orthorhombic LiCuGa$_2$S$_4$ (space group Fmm2) | DFT-HSE06 | calculated band gap 2.40 eV
rutile TiO$_2$, (100) face, 4.6 Å thick | DFT-PBE | surface energy 0.56 J m⁻²; vs expt.: TiO2 (rutile, P42/mnm): mean surface energy 2.2 J/m² (calorimetry)
trigonal NbWS$_3$Se (space group P3m1), neutral S antisite on the W site (S$_{\mathrm{W}}$), 24-atom supercell | GFN1-xTB (tight binding) | DOS within ~0.4 eV of E$_F$ 0.655 states/eV per atom
Pt3In5Ga (space group I-4m2), (100) surface, 6.8 Å film | DFT-PBE | DOS within ~0.2 eV of E$_F$ 0.491 states/eV per atom